MoIrP in Pnma
functional: DFT (r2SCAN)
formation energy: -0.55 eV/atom